Formula	System	Functional	Remark	O 1s binding energy shift in the initial-state approximation, relative to the O mean in the pristine film [eV]	Initial-state chemical shift of the O 1s XPS binding energy from the same atom's defect-free value [eV]
amorphous InGaZnO4 of low density (5.53 g/cm³)	O atom (bonded to 1 In and 2 Ga; 3.54 Å from the defect) at an O vacancy (charge +2; the missing O was bonded to 1 Ga and 2 Zn; nearest metals Zn at 2.3 Å, Ga at 2.3 Å, Ga at 3.0 Å, Zn at 3.2 Å and Ga at 3.8 Å)	r2SCAN	not checked against measurements; a learned potential made the glass; includes a lasting rearrangement of the glass; without the cell's charged background, about 0.2 eV higher per unit of positive charge; with the core hole its sign may differ	0.45	0.14